Computed values

Calculations on an unsupported Ø 0.44 nm nanowire with [110] axial orientation, made of Al1 Mo3 in No. 223 (modeled as a periodic Al2Mo5 cell of 7 atoms) with PBEsol on rescaled r²SCAN geometries (remark: this method missed its lab check on elements' work functions) yield a Φ of 3.88 eV.

Calculations on an adlayer of hfac on Al/Cu-terminated θ-CuAl2(101) (1.88 nm² cell, hfac: hexafluoroacetylacetonate) with rev-vdW-DF2 yield a work function Φ at 1.1 nm⁻² of 5.22 eV, an average Bader charge per adsorbate at a coverage of 1.1 nm⁻² of -2.36 e, a work function Φ at 1.6 nm⁻² of 5.10 eV and an average Bader charge per adsorbate at a coverage of 1.6 nm⁻² of -1.98 e.

Calculations on a freestanding 1.19 nm thick membrane with (111) surface orientation, made of Ag in No. 225 (5-atomic-layer slab, ordered F adsorption on the top side at a coverage of 6.9 × 10¹⁴ atoms/cm²) with PBEsol on rescaled r²SCAN geometries (remark: this method missed its lab check on elements' work functions) yield an average work function of the top and bottom surfaces of 5.56 eV.

Calculations on an unsupported Ø 0.59 nm nanowire with [111] axial orientation, made of Mo3 Si1 in No. 223 (modeled as a periodic Mo12Si4 cell of 16 atoms) with DFT (r2SCAN) (remark: this method missed its lab check on elements' work functions; magnetic here, unlike the bulk, perhaps spuriously; counted from a Fermi level inside its gap) yield a Φ of 3.77 eV.

Calculations on a free-standing 2.95 nm thick (001) film of NbAs in I41md (20 atomic layers, unlike faces with the top one Nb-terminated, with 8.3 F atoms/nm² adsorbed in an ordered layer on the top face) with RPBE on rescaled r²SCAN geometries (remark: this method missed its lab check on elements' work functions) yield an average work function of the top and bottom surfaces of 5.27 eV.

With r²SCAN+rVV10, we obtain for F/Rh(100) with 10.5 F atoms nm⁻² adsorbed on the originally clean surface (1.15 nm^2 surface supercell) (remark: its electronic state is in doubt; this method missed its lab check on level shifts) an electron work function of 7.23 eV and a change in work function from the unmodified surface of 2.03 eV.

With PBEsol on rescaled r²SCAN geometries, we obtain for a freestanding 0.83 nm thick membrane with (110) surface orientation, made of Al2 Pt1 in No. 225 (number of atomic layers N = 4) (remark: this method missed its lab check on elements' work functions) a Φ of 4.56 eV.

With RPBE on rescaled r²SCAN geometries, we obtain for a freestanding 3.11 nm thick membrane with (10-10) surface orientation, made of Re in No. 194 (26 atomic planes, both surfaces ending in Re 0.80 Å above the adjacent plane as cut) (remark: this method missed its lab check on elements' work functions) a Φ of 4.55 eV.

Calculations on a freestanding 1.61 nm thick membrane with (10-10) surface orientation, made of Si2 Ta1 in No. 180 (23 atomic planes thick, silicon outermost on each side, initially 0.66 Å from the silicon plane beneath) with PBEsol on rescaled r²SCAN geometries (remark: this method missed its lab check on elements' work functions) yield a Φ of 4.43 eV.

Calculations on one Li atom on free-standing pristine graphene sheet under 2% biaxial tension (adsorption configuration, supercell of 72 atoms excluding the adatom) with r²SCAN+rVV10 yield a work function of the atom-bearing side of 3.13 eV.

Calculations on a free-standing 1.13 nm thick (110) film of CoSi2 in Fm-3m (6 atomic layers, with 5 H atoms/nm² adsorbed in an ordered layer on the top face) with PBEsol on rescaled r²SCAN geometries (remark: this method missed its lab check on elements' work functions) yield an average work function of the top and bottom surfaces of 4.91 eV.

With DFT (r2SCAN), we obtain for a free-standing 0.63 nm thick (11-20) film of Pd2Al3 in P-3m1 (3 atomic layers) (remark: this method missed its lab check on elements' work functions) a Φ of 4.68 eV.

Calculations on N/Nb(110) with 13.0 N atoms nm⁻² adsorbed on the originally clean surface (0.92 nm^2 surface supercell) with r²SCAN+rVV10 (remark: a rebuilt layer, which a real surface needn't reach; this method missed its lab check on level shifts) yield an electron work function of 4.17 eV and a change in work function from the unmodified surface of -0.52 eV.

Calculations on CH3O overlayer on Ir(100) (cell cross-section 1.19 nm^2) with rev-vdW-DF2 (remark: at best metastable in rev-vdW-DF2; a forced packing, past saturation) yield a work function Φ at 11.8 nm⁻² of 3.49 eV and an average Bader charge per adsorbate at a coverage of 11.8 nm⁻² of -0.42 e.

With PBEsol on rescaled r²SCAN geometries, we obtain for a freestanding 1.9 nm thick membrane with (0001) surface orientation, made of Si2 V1 in No. 180 (number of atomic layers N = 9) (remark: this method missed its lab check on elements' work functions) a Φ of 4.16 eV.

With r²SCAN on rescaled PBEsol geometries, we obtain for a freestanding 0.68 nm thick membrane with (111) surface orientation, made of Pt in No. 225 (3-atomic-layer slab, ordered F adsorption on the top side at a coverage of 7.5 × 10¹⁴ atoms/cm²) (remark: this method missed its lab check on elements' work functions) an average work function of the top and bottom surfaces of 6.45 eV.

Calculations on a freestanding 0.83 nm thick membrane with (10-10) surface orientation, made of Al3 Ir1 in No. 194 (7 atomic planes, top and bottom surfaces terminated by aluminum) with PBEsol on rescaled r²SCAN geometries (remark: this method missed its lab check on elements' work functions) yield a Φ of 4.20 eV.

Calculations on a freestanding 0.36 nm thick membrane with (110) surface orientation, made of Al2 Sc1 in No. 227 (3 atomic planes, top and bottom surfaces terminated by aluminum) with PBEsol on rescaled r²SCAN geometries (remark: this method missed its lab check on elements' work functions) yield a Φ of 4.27 eV.

Calculations on a freestanding 0.71 nm thick membrane with (0001) surface orientation, made of C1 W1 in No. 187 (thickness 5 atomic layers, two W-terminated surfaces, plus an ordered top-side H adlayer, areal density 6.8 at./nm²) with DFT (r2SCAN) (remark: this method missed its lab check on elements' work functions) yield an average work function of the top and bottom surfaces of 4.66 eV.

Calculations on an unsupported Ø 2.33 nm nanowire with [100] axial orientation, made of Al1 Ni1 in No. 221 (modeled as a periodic Al52Ni52 cell of 104 atoms) with DFT (r2SCAN) (remark: this method missed its lab check on elements' work functions) yield a Φ of 4.43 eV.

With r²SCAN+rVV10, we obtain for NiSi(010) (Pnma, b < a and b < c) with 28.3 O atoms per nm² adsorbed on the clean surface (1.13 nm^2 surface supercell) (remark: a rebuilt layer, which a real surface needn't reach; r2SCAN+rVV10's magnetism here may be an artefact; the starting surface has a lower form) an electron work function of 4.64 eV and a change in work function from the unmodified surface of -0.14 eV.

Calculations on an unsupported Ø 0.43 nm nanowire with [110] axial orientation, made of Hf1 N1 in No. 225 (modeled as a periodic Hf2N2 cell of 4 atoms) with PBEsol on rescaled r²SCAN geometries (remark: this method missed its lab check on elements' work functions; counted from a Fermi level inside its gap) yield a Φ of 3.67 eV.

Calculations on N/Al(100) with 18.9 N atoms nm⁻² adsorbed on the originally clean surface (1.27 nm^2 surface supercell) with r²SCAN+rVV10 (remark: a rebuilt layer, which a real surface needn't reach; this method missed its lab check on level shifts) yield an electron work function of 3.19 eV and a change in work function from the unmodified surface of -1.23 eV.

Calculations on an unsupported Ø 1.09 nm nanowire with [100] axial orientation, made of Pt2 Si1 in No. 139 (modeled as a periodic Pt16Si8 cell of 24 atoms) with RPBE on rescaled r²SCAN geometries (remark: this method missed its lab check on elements' work functions) yield a Φ of 4.95 eV.